DFT results

We ran GGA-PBE on Au3Er [Pm-3m] and found that its volume is 20.3 Å³/atom.